DFT results

Crystal, Symmetry, Functional, Remark, Result
K₆CoS₄, "P6₃mc, no. 186", r2SCAN+rVV10, -, average QTAIM atomic volume of K 22.0 Å3; average QTAIM atomic volume of Co 13.4 Å3; average QTAIM atomic volume of S 38.3 Å3
Ba₅Pu₂O₁₂, "P-1, no. 2", r2SCAN, -, c-axis hole effective mass 2.6 mₑ; hole eff. mass (15° from [110]) 9.0 mₑ; hole eff. mass (7° from [1−10]) 31 mₑ
BaCaPtGa, "Amm2, no. 38", r2SCAN, -, DOS(EF) (with SOC) 0.60 per eV per atom
NaCoNbSe3, P21/m, r2SCAN, -, shortest Co–Se distance 2.36 Å; shortest Nb–Se distance 2.55 Å; shortest Na–Se distance 2.94 Å
hafnium tetraiodide, "C2/c, no. 15", r2SCAN+rVV10, -, number of 5d electrons per hafnium atom in filled states 2.7; number of 5p electrons per iodine atom in filled states 5.2; mean energy of the filled iodine 5p states measured from the valence band edge -1.69 eV
RbTl2PbBr5, Immm, r2SCAN+rVV10, -, atomic volume 40 Å3/atom
Ag2F3, C2/c, r2SCAN shifted to the HSE06 gap, -, long-wavelength refractive index 2.17; high-frequency relative permittivity 4.72; real refractive index (589 nm) 2.75; long-wavelength birefringence 0.438; double refraction for 589 nm light 0.929; threshold energy for direct absorption of 1 per micrometer 2.35 eV
La₃In₂, "Immm, no. 71", r2SCAN, "metallic, and in good metals electrons carry most of the heat", B/G 2.04; longitudinal speed of sound 3.29 km/s; transverse elastic wave velocity vt 1.79 km/s; average sound velocity 2.00 km/s; Debye temperature (ΘD) 187 K; glass limit of κ_lat 0.38 W/m-K
Ti₂Cu₂Au, "P4/mbm, no. 127", r2SCAN, -, nearest-neighbour Cu–Cu distance 2.41 Å; shortest Ti–Cu distance 2.53 Å; shortest Cu–Au distance 2.64 Å
calcium hexafluoroplatinate, "P-31c, no. 163", r2SCAN shifted to the HSE06 gap, -, threshold energy for direct absorption of 1 per micrometer 5.10 eV; theoretical optical absorption onset relative to Eg 0.24 eV; threshold energy for direct absorption of 10 per micrometer 7.36 eV; direct contribution to the absorption coefficient at 589 nm 0.00 per μm; limiting efficiency of a 0.5-micrometre-thick solar cell based on the direct absorption spectrum 0.0 %
CH3Cl3Sn, Pnma, HSE06, -, theoretical band gap 5.1 eV
FePd4Pt4, I4/mmm, r2SCAN, -, theoretical band gap 0.0 eV
LaScNpO6, P-31c, r2SCAN+U, -, principal EFG component Vzz at the La site -1.38 ×10²¹ V/m²; (Vxx − Vyy)/Vzz at the La site 0.00; unsigned quadrupole coupling constant (QCC) of La 6.85 MHz; maximum lanthanum nuclear quadrupole resonance (NQR) frequency 1.47 MHz; principal EFG component Vzz at the Sc site 1.88 ×10²¹ V/m²; (Vxx − Vyy)/Vzz at the Sc site 0.00
Ca₈Pt₂Si, "Cm, no. 8", r2SCAN, -, average QTAIM atomic volume of Ca 18.9 Å3; average QTAIM atomic volume of Pt 60.8 Å3; average QTAIM atomic volume of Si 58.0 Å3
AlB2-type ytterbium disilicide, -, r2SCAN, -, bandgap calculated with spin–orbit coupling (SOC) 0.00 eV
Ag7Ga3, C2/m, r2SCAN, -, unscreened free-carrier plasma energy ħω_p 6.99 eV; lowest of the three principal unscreened plasma energies 6.23 eV; lowest plasmon energy ħω_pl 9.50 eV; Q_LSP (−ε′/ε″) at 633 nm 1.7; fraction of incident sunlight absorbed by an opaque specimen 18 %; fraction of daylight transmitted by a 10-nm-thick film 28 %
Ba₄Sn₃O₁₀, "I4/mmm, no. 139", GW (G₀W₀@r2SCAN), -, theoretical Eg^dir 3.86 eV; renormalisation factor Z at the valence-band maximum 0.77; QP weight at the CBM 0.83; bandgap calculated with spin–orbit coupling (SOC) 3.54 eV; theoretical minimum direct band gap with spin-orbit coupling 3.81 eV
Sr₂RhF₈, "C2/m, no. 12", r2SCAN, -, average QTAIM atomic volume of Sr 16.5 Å3; average QTAIM atomic volume of Rh 10.5 Å3; average QTAIM atomic volume of F 15.5 Å3
Cs2Mn3S4, Ibam, r2SCAN+rVV10 shifted to the HSE06 gap, -, "na(589 nm) 2.25; index of refraction for b-polarized light (589 nm) 2.24; n (E ∥ c, λ = 589 nm) 2.13"
PdPtGa, "Pnma, no. 62", r2SCAN, -, principal EFG component Vzz at the Pd site 3.06 ×10²¹ V/m²; (Vxx − Vyy)/Vzz at the Pd site 0.35; unsigned quadrupole coupling constant (QCC) of Pd 48.9 MHz; maximum palladium nuclear quadrupole resonance (NQR) frequency 14.3 MHz; principal EFG component Vzz at the Ga site 5.06 ×10²¹ V/m²; (Vxx − Vyy)/Vzz at the Ga site 0.07
TbPt2Ge2, P4/nmm, r2SCAN, -, atomic volume 18 Å3/atom
TiCrNi14, P4/mmm, r2SCAN, -, plasma frequency 3.48 eV; rms Fermi velocity ⟨v_F²⟩^(1/2) 2.01 ×10⁵ m/s; λ × ρ0 11.5 ×10⁻¹⁶ Ω m²; lowest Drude plasma frequency 2.65 eV; maximum plasma energy ħω_p 3.83 eV; resistivity–mean free path product along the best axis 10.1 ×10⁻¹⁶ Ω m²
Cu13Fe2Ge2S16, P-43m, r2SCAN, -, Cu-3d N(EF) per eV per Cu atom 0.41; Fe-3d N(EF) per eV per Fe atom 0.15; Ge-4s N(EF) per eV per Ge atom 0.005; Ge-4p N(EF) per eV per Ge atom 0.020; S-3p N(EF) per eV per S atom 0.40
VRhIrGa, "I-4m2, no. 119", r2SCAN, -, principal EFG component Vzz at the V site 4.27 ×10²¹ V/m²; (Vxx − Vyy)/Vzz at the V site 0.01; unsigned quadrupole coupling constant (QCC) of V 5.37 MHz; maximum vanadium nuclear quadrupole resonance (NQR) frequency 1.15 MHz; principal EFG component Vzz at the Rh site 3.27 ×10²¹ V/m²; (Vxx − Vyy)/Vzz at the Rh site 0.01